Gd2TiO5 (space group Pnma) | r²SCAN | electron density of states mass: 4.1 m_e | effective density of conduction states at 300 K: 2.1e+20 per cm³ | distance to the next conduction band of its spin: 0.00 eV | distance to the conduction bottom of the other spin: 0.00 eV | hole mass: 4.7 m_e | hole density of states mass: 2.6 m_e
YGe2NbO8 (space group I-4m2) | r²SCAN | electron density of states mass: 5.3 m_e | effective density of conduction states at 300 K: 3e+20 per cm³ | distance to the next conduction band: 0.93 eV | hole mass: 3.2 m_e | hole density of states mass: 4.9 m_e | effective density of valence states at 300 K: 2.7e+20 per cm³